{"formula": "CuPd2Se2", "sg": "Ibam", "xc": "r²SCAN", "mean atomic volume [A^3/atom]": 17}
{"formula": "Au5Ag2La4", "sg": "P2/m", "xc": "r²SCAN", "per-atom electron population of the occupied Au(5d) states": 9.6, "band center ε_5d − EF of occupied Au states [eV]": -4.89}
{"formula": "Al4NiTm", "sg": "Cmcm", "xc": "r²SCAN", "density of electronic states at εF [per eV per atom]": 0.31}
{"formula": "Pt8Ga2Sb", "sg": "C2/m", "xc": "r²SCAN", "lightness in the CIE L*a*b* color space": 79, "colour parameter a*": 1, "CIE b*": 4, "chroma C*": 4}
{"formula": "AlNi9Fe2", "sg": "P4/mmm", "xc": "r²SCAN", "avg. Bader vol. (Fe) [Å^3]": 10.1, "avg. Bader vol. (Ni) [Å^3]": 11.7, "avg. Bader vol. (Al) [Å^3]": 5.1}
{"formula": "La2CoZn16", "sg": "R3m", "xc": "r²SCAN", "density of electronic states at εF [per eV per atom]": 0.35}
{"formula": "WBaN3", "sg": "P2", "xc": "r²SCAN", "energy above hull (E_hull) [meV atom⁻¹]": 86, "cohesive energy (E_coh) [eV/atom]": 5.62, "calculated density [g/cc]": 6.50, "formation energy E_f calculated with spin–orbit coupling (SOC) [eV/atom]": -0.733}
{"formula": "AgLa5Si3", "sg": "P-62m", "xc": "r²SCAN", "computed band gap [eV]": 0.0}
{"formula": "Au4Ag2Ca3", "sg": "C2/m", "xc": "r²SCAN", "remark": "metallic, and in good metals electrons carry most of the heat", "B/G": 3.77, "vl [km s⁻¹]": 3.07, "transverse sound velocity [km s⁻¹]": 1.36, "average sound velocity [km s⁻¹]": 1.53, "characteristic Debye temperature Θ [K]": 161, "glass limit of κ_lat [W/mK]": 0.40}
{"formula": "FePtSbO6", "sg": "P-31c", "xc": "r2SCAN+U", "spacing between the uppermost valence band and the next one of like spin [eV]": 0.07}
{"formula": "PaGaS4", "sg": "I4_1/amd", "xc": "r²SCAN", "energy above hull (E_hull) [meV atom⁻¹]": 64, "cohesive energy (E_coh) [eV/atom]": 4.81, "calculated density [g/cc]": 4.93, "formation energy E_f calculated with spin–orbit coupling (SOC) [eV/atom]": -1.315}
{"formula": "Ga5Mn2Zr", "sg": "I4/mmm", "xc": "r²SCAN", "bulk modulus B0 [GPa]": 98}
{"formula": "Ti5Zr", "sg": "P-62m", "xc": "r²SCAN", "ε2^inter(3 eV)": 15, "ε2^inter(5 eV)": 7.4}
{"formula": "SrLaSeS", "sg": "R3m", "xc": "r2SCAN+rVV10", "shear modulus [GPa]": 37.5, "Young modulus [GPa]": 94.2, "negative ratio of transverse to axial strain": 0.26, "calculated density [g/cc]": 5.10, "bulk modulus [GPa]": 64.5, "universal elastic anisotropy index": 1.5}
{"formula": "ScPdIn", "sg": "P-62m", "xc": "r²SCAN", "bulk modulus B0 [GPa]": 106}
{"formula": "HfCs2IBr5", "sg": "I4mm", "xc": "r2SCAN+rVV10", "EFG Vzz (Cs) [×10²¹ V/m²]": -1.69, "cesium electric field gradient (EFG) asymmetry parameter": 0.09, "magnitude of the Cs quadrupole coupling constant [MHz]": 0.141, "position of the highest-frequency peak in the cesium NQR spectrum [MHz]": 0.030, "EFG Vzz (Hf) [×10²¹ V/m²]": 4.49, "hafnium electric field gradient (EFG) asymmetry parameter": 0.00}
{"formula": "CaMg14ZnO16", "sg": "P4/mmm", "xc": "r²SCAN", "avg. Bader vol. (Ca) [Å^3]": 9.6, "avg. Bader vol. (Mg) [Å^3]": 4.6, "avg. Bader vol. (Zn) [Å^3]": 8.6, "avg. Bader vol. (O) [Å^3]": 14.2}
{"formula": "Ba2ZnAl7", "sg": "P-4m2", "xc": "r²SCAN", "unscreened Drude plasma energy [eV]": 3.62, "unscreened plasma energy (minimum over polarisation directions) [eV]": 1.81, "first (lowest) plasmon energy [eV]": 11.85, "solar absorptance at zero transmittance [%]": 41, "fraction of daylight transmitted by a 10-nm-thick film [%]": 14, "width of the photon-energy range with hyperbolic dispersion [eV]": 0.00}
{"formula": "C9H27Ge4", "sg": "R-3", "xc": "r2SCAN + spin-orbit coupling", "SOC-induced valence-band spin splitting [meV]": 0.00, "valence-band spin-splitting coefficient α [eV Å]": 0.00, "spin-orbit-induced spin splitting in the conduction band [meV]": 0.00, "spin-splitting strength α in the conduction band [eV Å]": 0.00}
{"formula": "SrCrP2O8", "sg": "P-1", "xc": "r2SCAN+U", "nearest-neighbour bond length d(P–O) [Å]": 1.50, "nearest-neighbour bond length d(Cr–O) [Å]": 1.81, "nearest-neighbour bond length d(Sr–O) [Å]": 2.39}
{"formula": "Hf3In2Cu2Se8", "sg": "C2/m", "xc": "r²SCAN", "electron effective mass along [010] [m₀]": 0.27, "electron effective mass perpendicular to the ab plane [m₀]": 1.4, "me*[100] [m₀]": 3.4}
{"formula": "PaKTe2", "sg": "R-3m", "xc": "r2SCAN+rVV10", "plasma frequency [eV]": 1.24, "RMS Fermi velocity [×10⁵ m/s]": 2.35, "ρ·λ [×10⁻¹⁶ Ω m²]": 77.2, "min. plasma freq. [eV]": 0.15, "plasma frequency along the direction where it is highest [eV]": 1.51, "ρλ along the most favorable axis [×10⁻¹⁶ Ω m²]": 51.8}
{"formula": "Ir4AgTe8", "sg": "F-43m", "xc": "r2SCAN+rVV10", "bulk modulus B0 [GPa]": 59}
{"formula": "LuCr4Cm3O12", "sg": "Pm", "xc": "r2SCAN+U", "abs(m_spin) on Cr (SOC) [μ_B]": 2.39, "Cm-site μ_spin magnitude (incl. SO coupling) [μ_B]": 6.16}